triclinic CoCsO$_{8}$S$_{2}$ (space group P-1) by HSE06 -> computed minimum direct band gap 2.73 eV
triclinic C$_{17}$H$_{17}$BrClNO$_{3}$ (space group P-1) by r2SCAN+rVV10 -> computed minimum direct band gap 2.95 eV
triclinic Ag$_{10}$O$_{13}$Si$_{4}$ (space group P-1) by HSE06 -> computed minimum direct band gap 1.69 eV, computed band gap in the presence of spin-orbit coupling 1.62 eV
tetragonal BFeNO (space group P4/nmm) by HSE06 -> computed minimum direct band gap 1.28 eV